Calculated properties

r²SCAN run on CsZr4N5 [No. 166] finished: formation enthalpy = -1.6 eV per atom
HSE06 run on NaInSi2P4 [No. 82] finished: formation enthalpy = -0.2 eV per atom